With HSE06 on r2SCAN geometries, we obtain for a Ga atom (bonded to 4 O; 3.95 Å from the defect) at an O vacancy (charge 0; the missing O was bonded to 3 Ga; nearest metals Ga at 1.5 Å, Ga at 1.5 Å, Ga at 2.0 Å, Ga at 3.2 Å and Zn at 3.3 Å) in amorphous Ga-Zn oxide (Ga:Zn = 5:1) (remark: such values missed their lab check; a learned potential made the glass) a ⁷¹Ga quadrupolar coupling constant C_Q of -23.4 MHz.
Calculations on the reaction Ti(CH3)2Cp2* → Ti(CH3)2(Cp)* + (Cp)* on N/Ti-terminated TiN(100) with RPBE//rev-vdW-DF2 (remark: DFT didn't follow the whole path) yield an apparent activation barrier, referenced to the gas-phase reactant of 1.83 eV.
With PBEsol ΔSCF on r2SCAN+rVV10 geometries, we obtain for an N atom (bonded to 2 C and Ta, and to Hf of the surface; N-C 1.48 to 1.49 Å, N-Ta 2.26 Å, N-surface Hf 2.28 Å) of intact adsorbed Ta(NMe2)5 on fluorinated m-HfO2(-111) at a coverage of 18.3 F atoms nm⁻² (θ = 0.76 nm⁻²) (remark: its lab check passed, but had no case like this; the surface is metastable, as it has a lower form; a bond of the surface opens) an EB(N 1s) (adsorbate-free surface E_vac = 0, calibrated to one experimental line) of 405.56 eV.
Calculations on vacancy-mediated Ga diffusion in AlRu in #221 (occupying the Al lattice site, associated with a missing Al atom) with optB86b-vdW on r2SCAN geometries (remark: not checked against measurements; a structure wasn't relaxed in its final electronic state; the vacancy wasn't relaxed in its final electronic state; in the lowest pair an atom of Ru has filled the Al vacancy and left its own site empty) yield a vacancy–solute binding energy, positive for attraction of 0.13 eV.
With optB88-vdW on rev-vdW-DF2 geometries, we obtain for an ordered monolayer of the amine C12H27N (R-NH2 → RNH2*, R = dodecyl) on pristine Ta-terminated θ-TaN (0001) surface (coverage 3.84 molecules nm⁻², 2 per surface cell) (remark: this kind of calculation missed its lab check; such changes were mostly too negative; noisy by about 0.05 eV) a work function difference (coated minus uncoated) of -2.55 eV.
Calculations on an added C atom (bonded to 3 H at 1.08 to 1.09 Å and 1 Si at 1.86 Å; 0.7 Å into the amorphous SiO2 from the interface) at a Si dangling bond (backed by three Si, a model of the Pb1 centre) with added CH3 (charge 0; 0.5 Å into the amorphous SiO2 from the interface) in a stack of SiO2 on (001) silicon with hybrid DFT (HSE06) (remark: one small model of the interface) yield a net charge on C from ground-state IAO population analysis of -0.77 e.
With DFT (r2SCAN), we obtain for the (H_i + Mg_Al) complex in rhombohedral AlLaO3 in #167 (charge state 0) (remark: such values missed their lab check, which had only other elements) an initial-state La 3d BE shift vs. pristine bulk (one atom, 2.8 Å from defect center) of -0.06 eV, an initial-state La 3d BE shift vs. pristine bulk (one atom, 2.9 Å from defect center) of -0.08 eV, an initial-state Al 2p BE shift vs. pristine bulk (one atom, 3.2 Å from defect center) of 0.08 eV, an initial-state La 3d BE shift vs. pristine bulk (one atom, 3.2 Å from defect center) of 0.16 eV, an initial-state La 3d BE shift vs. pristine bulk (one atom, 3.9 Å from defect center) of -0.01 eV and an initial-state La 3d BE shift vs. pristine bulk (one atom, 4.0 Å from defect center) of 0.01 eV.
Calculations on NbAl3 in I4/mmm (D022 structure, under a constant hydrostatic pressure of 8 GPa, in tension along [100], other stresses relaxed, stress and strain counted from the hydrostatic state) with DFT (r2SCAN) yield a lowest phonon frequency at 10% tensile strain (small-supercell wavevectors, translational modes excluded, negative if imaginary) of 3.45 THz and a lowest phonon frequency at 12.5% tensile strain (small-supercell wavevectors, translational modes excluded, negative if imaginary) of 2.83 THz.
With LAK on r2SCAN geometries, we obtain for an In atom (bonded to 6 O; 2.55 Å from the defect) at interstitial H (charge +1; as a hydroxyl; nearest metals In at 2.3 Å, In at 2.5 Å, In at 2.8 Å, In at 2.8 Å and In at 2.8 Å) in amorphous indium-gallium oxide (2:1 In:Ga) (remark: such values missed their lab check, which had only other elements; a learned potential made the glass) a ¹¹⁵In NMR quadrupolar coupling parameter C_Q of 228 MHz.
With PBEsol at r2SCAN's lattice, we obtain for the (C_As + C_As) complex in CuAu-type In0.5Ga0.5As (In and Ga in alternate (001) planes (the real alloy is mostly random), charge +2, C1 symmetry, local vibrational mode: the highest of 4 found about its light atoms, mainly a stretch of C-C) a harmonic frequency calculated in the 64-atom host supercell with one k-point of 1835 cm⁻¹.
Calculations on one impact of a neutral 25 eV Ar atom on Si(111) bearing one H on each top Si atom, 5.2 per nm² of these then exchanged for Cl (normal incidence, aimed 0.1 Å from the highest Si atom, on a line passing 0.10 Å from an H 1.5 Å above the top and 0.10 Å from an Si at the top, slab at 0 K, depths below the host's highest atom, negative above it) with r2SCAN molecular dynamics (remark: one trajectory, not a mean) yield an instantaneous projectile kinetic energy (t = 35.1 fs) of 8.64 eV, an instantaneous projectile kinetic energy (t = 46.5 fs) of 3.78 eV, an instantaneous projectile kinetic energy (t = 110 fs) of 0.01 eV, an instantaneous projectile kinetic energy (t = 193.6 fs) of 0.34 eV, an instantaneous projectile kinetic energy (t = 268.4 fs) of 2.20 eV and an instantaneous projectile kinetic energy (t = 308 fs) of 2.23 eV.
With HISS, we obtain for Al on Hf's site in HfZrO4 in Pc (net spin 2 μB at charge +1 and 1 μB at charge 0) (remark: the same atoms are lower as another defect; such values missed their lab check) a PL band width W(0 K) for electron capture by the +1 state of 0.53 eV.
With harmonic transition-state theory on r2SCAN+rVV10//rev-vdW-DF2, we obtain for the ALD surface step HCOOH* + O* → HCOO* + OH* on Ru(10-15) with 8.9 nm⁻² of preadsorbed O (supercell area of 1.35 nm²) (remark: the same calculation in rev-vdW-DF2 missed its lab check on clean surfaces' barriers; the layer rearranges into a higher form than its reference, and a lower one may exist; the search may have missed a lower arrangement of the layer) a log10 of the reverse rate coefficient in s⁻¹ per surface site at 300 °C, for unit coverages of the reacting species of 5.4.
Calculations on a Zn atom (bonded to 3 O; to 4 O without the defect; 2.22 Å from the defect) at an O vacancy holding one H (charge +1; as H on metal; the missing O was bonded to 1 Ga and 2 Zn; nearest metals Ga at 1.7 Å, Zn at 2.0 Å, Zn at 2.2 Å, Zn at 2.9 Å and Zn at 3.8 Å) in amorphous gallium-zinc oxide (1:1 Ga:Zn) with HSE06 on r2SCAN geometries (remark: such values missed their lab check; a learned potential made the glass) yield a C_Q (e²qQ/h) of ⁶⁷Zn of 47.1 MHz.
Calculations on the Tc_Ge defect in rutile GeO2 (charge 0, spin 3/2, about D2h symmetry, nucleus: Ge with 6 O at 1.88 to 1.90 Å, 3.45 Å from the atom with the most spin, mean of 4 alike) with DD-PBE0 on HSE06 geometries (remark: the isotropic part lacks core polarization) yield a ⁷³Ge Fermi contact hyperfine interaction of -2.04 MHz and a b(⁷³Ge) (hyperfine tensor with A∥ = a + 2b) of -0.13 MHz.
With r2SCAN+rVV10, we obtain for the reaction O-Zr(NMe2)3* + H2S → O-Zr(NMe2)2(SH)* + HNMe2 (co-reactant's ligand exchange; following O-H* + Zr(NMe2)4 → O-Zr(NMe2)3* + HNMe2; the grafted Zr is bonded to one O and one OH of the surface) on (101) surface of α-cristobalite SiO2 with 4.9 Q³ silanols per nm² (cell area 1.63 nm²) (remark: the starting surface has a lower form) a position of the slab's highest filled level on the vacuum scale prior to the reaction step of -4.99 eV, a vacuum-aligned lowest empty level of the slab before the surface reaction of -1.20 eV and an outward dipole change Δμ per cell (TS − initial surface) of 0.20 e Å.
Calculations on the reaction Ca-O + NH3 → Ca-NH2 + H-O of one molecule with one Ca-O bond in CaMgSi2O6 glass (for cleavage of one typical Ca–O bond of length 2.41 Å, Ca center bound to 7 O, departing O bound to 1 Si and 3 Ca, angles at O of 98°, 101° and 161° to the bond) with r2SCAN+rVV10 (remark: a learned potential made the glass; other bonds change too; the attacked bond doesn't fully break; includes a lasting rearrangement of the glass) yield a ZPE correction to the barrier measured from the separated reactants (free gas and empty glass) of 0.08 eV and a ZPE correction to the reaction energy (from the gas-phase molecule and pristine glass) of 0.10 eV.
With HISS + one-dimensional multiphonon theory with HSE06 coupling, we obtain for Rh on Si's site in 3C-SiC in F-43m (net spin 1 μB at charge 0 and 2 μB at charge -1) (remark: such values missed their lab check badly, and real capture can be far faster) a σn (direct multiphonon, 300 K, q = 0) of 2.3e-14 cm².
Calculations on the Fe_i defect in zinc-blende GaAs (charge +1, spin 3/2, about C3v symmetry, nucleus: Ga with 4 As at 2.45 to 2.47 Å, 4.74 Å from the atom with the most spin, mean of 3 alike) with PBEsol on HSE06 geometries yield an atomic spin population (Voronoi partitioning) of 0.006 electrons.
Calculations on tetragonal (P42/nmc) HfO2 with C on 1.56% of the anion sites and compensating vacancies on 1.56% of the O sites (stress-free, Hf32CO62 cell) with r2SCAN+rVV10 (remark: the tetragonal cell is distorted, and is tetragonal only on average; the atoms moved further after the cell was relaxed, which leaves some stress) yield a cell volume per cation of 33.06 Å3.
With HSE06 on r2SCAN geometries, we obtain for a Ga atom (bonded to 4 O; 3.07 Å from the defect) at an O vacancy (charge 0; the missing O was bonded to 2 In and 1 Ga; nearest metals Ga at 1.4 Å, In at 2.0 Å, In at 2.0 Å, Ga at 3.1 Å and Zn at 3.1 Å) in amorphous InGaZnO4 with a low mass density of 4.75 g cm⁻³ (remark: such values missed their lab check; a learned potential made the glass; the sign means little, as η is near 1) a ⁷¹Ga quadrupolar coupling constant C_Q of 17.4 MHz.
Calculations on the reaction Ir(C2H4)2(acac)* → Ir(C2H4)2* + acac* on Ir(111) precovered with 7.4 Si per nm² (1.61 nm² cell, acac: acetylacetonate) with RPBE//rev-vdW-DF2 yield a transition-state energy relative to the adsorbed reactant of 0.46 eV and an apparent activation barrier, referenced to the gas-phase reactant of -0.70 eV.
Calculations on Ga_Al near the a-Al2O3/a-InGa3Zn2O8 interface (interface 1, depth 5.1 Å into a-Al2O3, 6 oxygen neighbors) with DFT (r2SCAN) (remark: one site in one model; one charge is only metastable; the glass itself may hold the carrier; the same calculation in HSE06 missed its lab check) yield a +1/0 trap level above the valence band edge of amorphous InGa3Zn2O8 of 0.23 eV.
Calculations on Co in #194 (constant hydrostatic P = −2 GPa, tension ∥ [0001], other σij relaxed, σ and ε referenced to the state under P alone) with DFT (PBEsol) (remark: past the first instability in PBEsol) yield a volume change at 27.5% tensile strain of 19.4 %, a volume change at 30% tensile strain of 21.3 % and a volume change at 32.5% tensile strain of 23.3 %.